{"formula": "Zr2Be2Hg", "sg": "Cmmm", "case": "spin-orbit: if heavy", "xc": "the Boltzmann equation for a metal (on r2SCAN's electron-phonon coupling, with PBEsol's spin-orbit correction)", "phonon contribution to the electrical resistivity at 300 K at the r2SCAN level, with any spin-orbit coupling (SOC) correction included [μΩ cm]": 34.65, "electrical resistivity due to phonon scattering at 300 K along the least resistive direction [μΩ cm]": 32.14, "maximum-to-minimum directional resistivity ratio": 1.22, "r2SCAN electron mean free path at 300 K, including any spin-orbit correction [nm]": 6.3, "r2SCAN Drude scattering time τ of electrons at 300 K, including any SOC correction [fs]": 12.7, "r2SCAN resistivity of a square wire of width 8 nm at 300 K, including any spin-orbit correction [μΩ cm]": 46.9}
{"formula": "monoclinic Hf3SnO8", "sg": "P2, no. 3", "xc": "the RPA on the rivals' mixture (on r2SCAN's orbitals)", "ΔE_RPA relative to the competing phase mixture [meV atom⁻¹]": 27}
{"formula": "tetragonal AgCuAl2Te4", "sg": "I-4, no. 82", "case": "(110) face", "xc": "r2SCAN meta-GGA", "specific surface energy [J m-2]": 0.55}
{"formula": "monoclinic NaTlS3", "sg": "Cm, no. 8", "xc": "r2SCAN+rVV10", "mean atomic volume [Å3/atom]": 25.2}